Formula; Symmetry; Case; Functional; Remark; Result
single Ru atom on freestanding 1T-SnS₂ monolayer with two S vacancies at nearest sites on opposite faces; -; at the saddle point for penetration through the sheet; r2SCAN+rVV10; -; "atom–sheet distance, measured from the sheet's mid-plane 0.35 Å; Bader charge of Ru 0.07 e; atomic moment of ruthenium by Hirshfeld analysis 0.19 Bohr magnetons; total magnetic moment 0 Bohr magnetons; distance of closest approach between Ru and S atoms 2.23 Å; distance of closest approach between Ru and Sn atoms 2.45 Å"
bare amorphous InGaZnO4; -; etch step Cl2(g) → Cl (on 1 O) + Cl (on 1 Zn) (Cl2 breaking its Cl-Cl bond), 1.16 nm² cell; r2SCAN+rVV10; one patch of a glass that a learned potential made; "zero-point energy correction to the adsorption energy prior to reaction 0.02 eV; ΔZPE_rxn (separated reactants → product) 0.03 eV"
the aqueous cleavage of the Si-C bond of Si(OH)3-CH2SiH3 (a cluster model of SiC or SiCO) by acid hydrolysis with H3O⁺; -; 1 further explicit water, etchant at 1 mol/L, dissociative path; B3LYP-D4/C-PCM; "this method missed its lab check; with so few waters the separated reactants lie too high, so the etchant seems too reactive"; free energy difference at 25 °C between the two points that fix the ωB97M-V barrier (upper minus lower) 151.4 kJ mol⁻¹
monoclinic HfO2; P21/c; S on O's site, charge +1, spin 1/2, on the O site with 3 Hf at a mean 2.08 Å, about C1 symmetry, nucleus: O with 4 Hf at 2.16 to 2.28 Å, 2.82 Å from the atom with the most spin; HSE06; this charge is never the stable one; "¹⁷O A_iso -18.3 MHz; axial component of the ¹⁷O hyperfine tensor, (A∥ − A_iso)/2 -7.82 MHz; quadrupolar coupling constant χ of oxygen-17 -0.62 MHz; η 0.26; site spin magnetisation (Voronoi-cell integration) 0.051 electrons; atomic s spin population ρ_s (PAW sphere) 0.002 electrons"
alpha-Al₂O₃; -; oxygen divacancy (Vac(O)–Vac(O)), charge +1, spin 1/2, about Ci symmetry, nucleus: Al with 5 O at 1.80 to 1.97 Å, 2.92 Å from the atom with the most spin, mean of 2 alike; PBEsol on HSE06 geometries; -; "e²qQ/h of ²⁷Al 4.85 MHz; site spin magnetisation (Voronoi-cell integration) 0.072 electrons"
(110)-oriented In₀.₅Ga₀.₅As with a clean surface; -; "etch step *AsH2 + *AsH → *As + AsH3(g) (AsH3 forming from AsH2 and a neighbouring AsH; once the site has reacted with 3 HF), A = 1.46 nm² per surface cell"; RPBE//r2SCAN+rVV10; "not checked against measurements; the alloy is an ordered stand-in; the initial surface may have a lower form"; "reaction energy to the separated products 0.70 eV; reaction energy with the products still adsorbed 0.47 eV"
gas-phase reaction SnBr4 + H2O → SnBr3(OH) + HBr; -; -; r2SCAN-D4//PBE0-D3(BJ); "not checked against measurements; the saddle lies below the separated products; the barrier from the reactants' complex may be much higher"; single-step enthalpy of the transition state relative to separated reactants at 298 K 61.5 kJ mol⁻¹
an isolated pair of neutral H and Cr atoms; -; lowest electronic state found, relative to the separate atoms; scalar-relativistic r2SCAN; not checked against measurements; "two-body interaction energy at 1.2 Å separation -0.261 eV; two-body interaction energy at 1.3 Å separation -1.233 eV"
hydrogen-terminated silicon (111) with one hydrogen atom on each outermost silicon atom; -; "O atom (in Cl2HMoO2; bonded to Mo) of reacted MoO2Cl2 (split into Cl2MoO (on H and Si) and O (on Si)), adsorption density 0.87 nm⁻²"; r2SCAN on r2SCAN+rVV10 geometries; other products may be lower; ground-state Bader charge of O -0.74 e
CF₃/Ir(111); -; -; optB88-vdW//rev-vdW-DF2; the same calculation in rev-vdW-DF2 missed its lab check; formation energy referenced to gas-phase HF, CH₄ and H₂ 1.85 eV
alpha-quartz SiO₂; P3₂21, #154; C interstitial, q = +2; r2SCAN; metastable, as the same atoms form a lower defect; "q_Bader(O) for one atom 3.1 Å from the defect center -1.61 e; average Bader charge of 2 Si atoms 3.1 Å from the defect center 3.21 e; q_Bader(Si) for one atom 3.3 Å from the defect center 3.23 e; q_Bader(Si) for one atom 3.5 Å from the defect center 3.23 e; q_Bader(O) for one atom 3.7 Å from the defect center -1.61 e; q_Bader(Si) for one atom 3.9 Å from the defect center 3.22 e"
hydroxylated wurtzite ZnO(0001) with a bridging OH density of 5.6 × 10¹⁴ cm⁻²; -; "surface Zn atom (bonded to 4 O; 1.3 Å below the adsorbate-free surface's top heavy atom; one of 2 alike) beside reacted EtOH (split into C2H5O (on Zn) and H (on O)), adsorption density 0.92 nm⁻²"; r2SCAN ΔSCF on r2SCAN+rVV10 geometries; "the slab has an unscreened polarization field; other products may be lower"; Zn 2p3/2 core-level shift from the substrate line (final-state part only) 0.20 eV
w-AlN; -; Fe interstitial, charge state 0, 2 unpaired spins, defect concentration 1e20 cm⁻³, isotropic average; PBEsol (partly with r2SCAN force constants) + T-matrix and Boltzmann transport; "the same calculation in r2SCAN missed its lab check; leaves out scattering by the defect's spin or reorientation"; "phonon thermal conductivity at room temperature with mean free paths limited to 20 nm by boundary scattering 26.2 W m⁻¹ K⁻¹; phonon thermal conductivity at room temperature with mean free paths limited to 100 nm by boundary scattering 51.0 W m⁻¹ K⁻¹; phonon thermal conductivity at room temperature with mean free paths limited to 1000 nm by boundary scattering 79.5 W m⁻¹ K⁻¹"
neutral Hf atom interacting with a neutral Au atom in vacuum; -; lowest state identified, negative values mean the gold end is negative; scalar-relativistic r2SCAN; -; "dipole moment with the atoms 1 Å apart -1.61 D; dipole moment with the atoms 1.1 Å apart -1.97 D; dipole moment with the atoms 1.2 Å apart -2.41 D; dipole moment with the atoms 1.3 Å apart -2.85 D; dipole moment with the atoms 1.4 Å apart -1.81 D; dipole moment with the atoms 1.5 Å apart -2.21 D"
reaction BC* → B* + C* on Si-terminated tetragonal WSi2(112); -; -; optB88-vdW//rev-vdW-DF2; "not checked against measurements; an adsorbed atom has sunk below the surface; the surface itself rearranges"; ΔE of reaction with adsorbates at infinite separation 0.82 eV
pristine aluminum (111) substrate; -; "O atom (bonded to 3 Al of the surface; one of 3 alike) of reacted O3 (split into 3 × O (on Al)), adsorption density 0.91 nm⁻²"; r2SCAN ΔSCF on r2SCAN+rVV10 geometries; "not checked against measurements; other products may be lower"; "ΔE_B(O 1s) vs. O bonded to O in O₃(g), Φ of the adsorbate-free surface added -6.55 eV; initial-state contribution to the O 1s core-level shift relative to O bonded to O in gas-phase O₃ (work function of the adsorbate-free surface added) -2.89 eV; final-state contribution ΔE_final to the O 1s BE shift from O bonded to a neighboring O in gaseous O₃ (vacuum-referenced by adding the adsorbate-free surface's work function) -3.66 eV"
Nb; Im-3m, #229; freestanding 1.34-nm-diameter nanowire oriented along the [110] direction, 36 atoms per unit cell, T = 300 K, transport along the wire axis; RPBE on rescaled r2SCAN geometries; "not checked against measurements; functionals differ widely on its moments; the k-mesh may miscount a channel"; "G_ball 12.1 G₀; ballistic Landauer conductance per cross-sectional area G/A 0.660 ×10¹⁵ S/m²; conductance per unit cross section relative to bulk in the ballistic limit 0.360; ratio of electrical conductivity to that of the bulk for a common constant relaxation time 0.140; majority-spin fraction of the ballistic conductance 50 %"
sinoite (Si₂ON₂); -; substitutional Co on the Si site; r2SCAN; -; m_loc(Co), q = -2, PAW-sphere projection 2.53 Bohr magnetons
gas-phase dissociative ionization e⁻ + InMe2(PH3) → InMe(PH3) + CH3⁺ + 2 e⁻; -; -; B2GP-PLYP-D3(BJ)//ωB97X-D3(BJ); not checked against measurements; thermodynamic energy threshold E_thr at 0 K 10.85 eV
bare cubic TaN(100), distorted; -; "C atom (in CO; bonded to O, and to N of the surface) of reacted CO (turned into CNO (with N from the slab, on Ta)), coverage 0.65 per nm²"; RPBE ΔSCF on r2SCAN+rVV10 geometries; "its lab check passed, but had no case like this; the thin slab distorts; the surface is metastable, as it has a lower form; includes a rearrangement of the slab; the slab is probably too thin, so it may be 0.4 eV off; other products may be lower"; binding energy E_b of the carbon 1s level with respect to the Fermi energy after calibration to one experimental line 287.36 eV
bare Ru(0001); -; "(2,4-dimethylpentadienyl)(ethylcyclopentadienyl)ruthenium adsorbed on a full inhibitor layer of pyridine (bound by pyridine → pyridine*; 2.5 per nm²), less one molecule per cell,, 1.57 nm² cell, gas at 10 Pa"; transition-state theory on optB88-vdW//r2SCAN+rVV10; "not checked against measurements; with estimated vibrations"; log10 θ_eq of the intact molecule at 250 °C, neglecting reactions -1.7
3C-SiC; F-43m, #216; substitutional Ga on the C site, q = -1; HSE06; -; "nearest-neighbor Ga–Si distance (4 Si atoms) 2.13 Å; longitudinal force constant Φ_L(Ga–Si) for the 4 Si atoms nearest to Ga 17.0 eV/Å²"
IrAl; Pm-3m; interstitial O; PBEsol + defect scattering theory; "not checked against measurements; spin-orbit coupling would change it"; residual resistivity per atomic percent in the dilute limit 28.2 μΩ cm per at.%
the aqueous cleavage of the Ga-N bond of Ga(OH)2(H2O)-NHGa(OH)2(H2O) (a cluster model of GaN) by two HF; -; 3 further explicit waters, etchant at 1 mol/L, its parts already together, a path on which the metal first binds the new group; ωB97M-V/SMD//B3LYP-D4; "this method missed its lab check; includes the metal's uptake of water; the metal may hold too few waters; forms with a further bridge, which can be much lower, were left out"; "electronic energy change on forming the reactant complex from the isolated reactants -110.4 kJ mol⁻¹; ΔE_el(separated reactants → TS1, Ga–F formation + H transfer) -85.1 kJ mol⁻¹; electronic energy of the 1st intermediate (target bond intact, non-water ligand added to the metal) minus the sum of the electronic energies of the isolated reactants -111.7 kJ mol⁻¹; E_elec of the Ga–F bond-forming transition state TS2 relative to the sum of the isolated reactant energies -95.2 kJ mol⁻¹; ΔE_el of INT2 vs. separated reactants (scissile bond intact, new non-aqua ligand on the metal) -157.6 kJ mol⁻¹; electronic energy of the product complex relative to the isolated reactants -155.1 kJ mol⁻¹"
LaAlO₃ glass; -; reaction La-O + H2O → La-OH + H-O of one molecule with one La-O bond, at a representative 2.5 Å La–O bond, with the attacked La coordinated by 8 O, and the leaving O by 1 Al and 3 La at 92°, 98° and 104° to that bond; r2SCAN+rVV10; "this method missed its lab check on reaction energies; a learned potential made the glass; other bonds change too; the search is unsure in glasses with a metal; the attacked bond doesn't fully break"; "free energy change of the reaction at 25 °C with every gaseous species at 1 bar 0.20 eV; free energy change of the reaction at 400 °C with every gaseous species at 1 bar 0.82 eV; free energy change of the reaction at 900 °C with every gaseous species at 1 bar 1.60 eV"
CH₂CCH* → CH₂* + CHC* reaction on silicon-terminated IrSi(011) (axes b < a < c); -; -; rev-vdW-DF2; -; "C–C separation in the transition state of the bond undergoing scission 1.93 Å; imaginary frequency of the transition state (magnitude, rigid slab) 464 1/cm; q_ads(TS), net Bader charge -1.42 e; ΔZPE‡ (forward) -0.10 eV"
the Σ11 (441)/(-2-25)[1-10] asymmetric tilt grain boundary in fcc Au; -; -; RPBE; "not checked against measurements; a lower structure may exist; the work of separation may be too high; may not be converged; may depend on the cell's size"; work of separation, W_sep 0.97 J/m2
monoclinic As₂Se₃; -; substitutional Na on the As site, 4e position, CN = 3 (Se), average neighbour distance 2.42 Å; r2SCAN+rVV10 with HSE06 band edges; a charge may not be stable; "(+/2+) double donor level above the valence band 0.45 eV; (+/2+) double donor level below the conduction band 1.55 eV; (0/+) donor level above the valence band 0.45 eV; (0/+) donor level below the conduction band 1.55 eV"
amorphous Ga-Zn oxide (Ga:Zn = 5:1); -; Ga atom (bonded to 5 O at 1.86 to 2.00 Å), defect-free, quenched sample 2; LAK on r2SCAN geometries; "such values missed their lab check; a learned potential made the glass"; ⁷¹Ga quadrupole coupling C_Q (eQV_zz/h) 6.0 MHz
surface reaction MoOCl₂_ads → MoCl₂_ads + O_ads on single-crystal Mo(110); -; -; harmonic transition-state theory on RPBE//rev-vdW-DF2; the saddle has no imaginary mode on a rigid slab; "lg(k_fwd/s⁻¹) at 200 °C 11.9; lg(k_fwd/s⁻¹) at 300 °C 11.9; lg(k_fwd/s⁻¹) at 400 °C 12.0; log10 of the site-normalized backward rate constant in s⁻¹ at unit coverages, 300 °C 4.8"
gaseous GaCl3(NCMe); -; name: (acetonitrile)trichlorogallium; r2SCAN-D4//ωB97X-D3(BJ); not checked against measurements; "vertical IE 9.91 eV; adiabatic IE 9.63 eV; AEA (anion consists of loosely bound fragments) 1.60 eV; anion vertical detachment energy (anion consists of loosely bound fragments) 3.79 eV"
NbAl₃; I4/mmm, #139; D022 structure, in tension along [110], other stresses relaxed; r2SCAN; -; "lateral strain normal to both the tensile axis and [001] at 1% elongation -0.1 %; lateral strain normal to both the tensile axis and [001] at 2.5% elongation -0.2 %; lateral strain normal to both the tensile axis and [001] at 5% elongation -0.4 %; lateral strain normal to both the tensile axis and [001] at 7.5% elongation -0.5 %; lateral strain normal to both the tensile axis and [001] at 10% elongation -0.7 %; lateral strain normal to both the tensile axis and [001] at 12.5% elongation -0.9 %"